InAs:Si (F-43m, N_Si = 5.6×10²⁰ cm⁻³, 3.12% of As sites), periodic array of neutral dopants, at the undoped r2SCAN+rVV10 lattice by r2SCAN (remark: the same calculation in HSE06 missed its lab check) -> change in m$_{opt}$ with SOC relative to without SOC (undoped host, RBA, matched hole density) 24 %
InAs:Be (F-43m, N_Be = 6.6×10²⁰ cm⁻³, 3.7% of In sites), periodic array of neutral dopants, at the undoped r2SCAN+rVV10 lattice by r2SCAN (remark: the same calculation in HSE06 missed its lab check) -> change in m$_{opt}$ with SOC relative to without SOC (undoped host, RBA, matched hole density) 23 %
Hf-substituted In$_{2}$O$_{3}$ (Ia-3, 3.12% of In atoms replaced, dopant density 9.5×10²⁰ cm⁻³), periodic array of neutral dopants, site beside 6 O, at the undoped r2SCAN lattice, site symmetry 2 by r2SCAN (remark: the same calculation in HSE06 missed its lab check; another form is close in energy, and other methods may prefer it) -> Δm*$_{opt}$/m*$_{opt}$ due to SOC (rigid-band undoped host, same electron count) 0.0 %
2H-WS$_{2}$:Br (P63/mmc, 6.25% S-site substitution, [Br] = 2.3×10²¹ cm⁻³), bulk layered crystal, periodic array of neutral dopants, at the undoped r2SCAN+rVV10 lattice by r2SCAN on r2SCAN+rVV10 geometries (remark: the same calculation in HSE06 missed its lab check) -> Δm*$_{opt}$/m*$_{opt}$ due to SOC (rigid-band undoped host, same electron count) 14 %
Zn-doped InAs (F-43m, 6.25% of In sites substituted, 1.1×10²¹ cm⁻³), periodic array of neutral dopants, at the undoped r2SCAN+rVV10 lattice by r2SCAN (remark: the same calculation in HSE06 missed its lab check) -> change in m$_{opt}$ with SOC relative to without SOC (undoped host, RBA, matched hole density) 20 %
ZnO (hexagonal, P63mc) with 2.78% Zr occupancy on the Zn site (1.2×10²¹ cm⁻³), periodic array of neutral dopants, at the undoped r2SCAN lattice by r2SCAN (remark: the same calculation in HSE06 missed its lab check) -> Δm*$_{opt}$/m*$_{opt}$ due to SOC (rigid-band undoped host, same electron count) 0.0 %
GaAs:Te (F-43m, N_Te = 8.1×10²⁰ cm⁻³, 3.7% of As sites), periodic array of neutral dopants, at the undoped r2SCAN lattice by r2SCAN (remark: the same calculation in HSE06 missed its lab check) -> Δm*$_{opt}$/m*$_{opt}$ due to SOC (rigid-band undoped host, same electron count) 0.0 %
Se-doped InAs (F-43m, 6.25% of As sites substituted, 1.1×10²¹ cm⁻³), periodic array of neutral dopants, at the undoped r2SCAN+rVV10 lattice by r2SCAN (remark: the same calculation in HSE06 missed its lab check) -> Δm*$_{opt}$/m*$_{opt}$ due to SOC (rigid-band undoped host, same electron count) 0.0 %
2H-MoTe$_{2}$:Ta (P63/mmc, 12.5% Mo-site substitution, [Ta] = 1.6×10²¹ cm⁻³), bulk layered crystal, periodic array of neutral dopants, at the undoped r2SCAN+rVV10 lattice by r2SCAN on r2SCAN+rVV10 geometries (remark: the same calculation in HSE06 missed its lab check) -> change in m$_{opt}$ with SOC relative to without SOC (undoped host, RBA, matched hole density) 11 %
4H-SiC (P63mc) with B on 1.56% of the Si sites (7.6×10²⁰ cm⁻³), periodic array of neutral dopants, site beside 4 C (hexagonal), at the undoped r2SCAN lattice, site symmetry 3m by r2SCAN (remark: the same calculation in HSE06 missed its lab check; another form is close in energy, and other methods may prefer it) -> change in m$_{opt}$ with SOC relative to without SOC (undoped host, RBA, matched hole density) 0.0 %
SiGe:Bi (F-43m, N_Bi = 3.7×10²⁰ cm⁻³, 1.56% of Ge sites), ordered alloy, periodic array of neutral dopants, at the undoped r2SCAN lattice by r2SCAN (remark: the same calculation in HSE06 missed its lab check) -> Δm*$_{opt}$/m*$_{opt}$ due to SOC (rigid-band undoped host, same electron count) 0.0 %
Si (Fd-3m) doped with 0.463 at.% substitutional Bi (2.3×10²⁰ cm⁻³), periodic array of neutral dopants, at the undoped r2SCAN lattice by r2SCAN (remark: the same calculation in HSE06 missed its lab check) -> Δm*$_{opt}$/m*$_{opt}$ due to SOC (rigid-band undoped host, same electron count) 0.0 %
SiGe (F-43m) with P on 3.7% of the Ge sites (8.7×10²⁰ cm⁻³), ordered alloy, periodic array of neutral dopants, at the undoped r2SCAN lattice by r2SCAN (remark: the same calculation in HSE06 missed its lab check) -> Δm*$_{opt}$/m*$_{opt}$ due to SOC (rigid-band undoped host, same electron count) 0.0 %
heavily arsenic-doped Si$_{3}$Ge (P-4m2) with 12.5% germanium-site substitution (1.5×10²¹ cm⁻³), ordered alloy, periodic array of neutral dopants, at the undoped r2SCAN lattice by r2SCAN (remark: the same calculation in HSE06 missed its lab check) -> Δm*$_{opt}$/m*$_{opt}$ due to SOC (rigid-band undoped host, same electron count) 0.0 %
InAs:Sn (F-43m, N_Sn = 6.6×10²⁰ cm⁻³, 3.7% of In sites), periodic array of neutral dopants, at the undoped r2SCAN+rVV10 lattice by r2SCAN (remark: the same calculation in HSE06 missed its lab check) -> Δm*$_{opt}$/m*$_{opt}$ due to SOC (rigid-band undoped host, same electron count) 0.0 %
heavily arsenic-doped 4H-SiC (P6_3mc) with 1.56% carbon-site substitution (7.6×10²⁰ cm⁻³), periodic array of neutral dopants, site beside 4 Si (hexagonal), at the undoped r2SCAN lattice, site symmetry 3m by r2SCAN (remark: the same calculation in HSE06 missed its lab check; another form is close in energy, and other methods may prefer it) -> Δm*$_{opt}$/m*$_{opt}$ due to SOC (rigid-band undoped host, same electron count) 0.0 %